When the Cl_O defect in Ba2LaRuO6 in R-3, rhombohedral (1 of 18 replaced) is calculated with HISS (remark: not the ground state; doubtful), the theoretical widest gap near the Fermi level is 1.300 eV.
We ran SCAN on the Cu_V defect in Mg3V2O8 in Cmce, orthorhombic (1 of 4 replaced) and found that its net spin moment of the cell is 4 μB and its largest spin moment on one atom is 0.951 μB.
When Ta3NbRu5Co in Cm, monoclinic is calculated with DFT-HSE06 (remark: doubtful: it includes the strain energy of another functional's geometry), the energy of mixing from Nb4Ru5Co and Ta4Ru5Co in the C2/m structure is 1.899 meV/atom.
We ran DFT-HSE06 on LaLu2NbO7 in Cmcm, orthorhombic (remark: doubtful: the cell and its end members may not have kept one structure) and found that its energy of mixing from La3NbO7 and Lu3NbO7 in the Cmcm structure is -38.94 meV/atom.
When BaZnGe in Cmcm is calculated with DFT-r2SCAN, the lattice constant a is 4.423 Å, the lattice constant b is 7.670 Å, the lattice constant c is 9.772 Å, the density is 5.517 g/cm³, the mean distance to the nearest neighbour is 2.878 Å and the mean distance from Zn to its 3 nearest neighbours is 2.555 Å.
We ran DFT-HSE06 on the Ni_Al defect (site 3 of 3) in Ag4Al3 in I4mm, tetragonal (1 of 15 replaced) (remark: doubtful) and found that its density of states within about 0.4 eV of the Fermi level is 0.253 states/eV per atom.
When the (001) surface plane of AlSn4 in Ccce, orthorhombic (6.6 Å slab) is calculated with DFT-HSE06, the density of states within about 0.2 eV of the Fermi level is 0.470 states/eV per atom.
We ran TM on a (10-11)-oriented film of Co2PtNi2 (around 9 Å in thickness, indices relative to the ordered structure's axes) and found that its work function is 4.84 eV.
We ran DFT-HSE06 on Cs3IrF6 in C2/m and found that its volume is 22.1 Å³/atom.
When the Pt_Ir defect in SrLaIr2Ga2 in P-3m1, trigonal (1 of 8 replaced) is calculated with DFT-PBEsol, the density of states within about 0.4 eV of the Fermi level is 0.564 states/eV per atom.
We ran DFT-HSE06 on the (100) surface plane of LaOsGe3 in I4mm, tetragonal (4.4 Å slab) and found that its density of states within about 0.2 eV of the Fermi level is 0.372 states/eV per atom.
When the Mg_Ag defect in Au6AgSn5 in Pm, monoclinic (1 of 4 replaced) is calculated with DFT-r2SCAN, the substitution energy is -1.25 eV.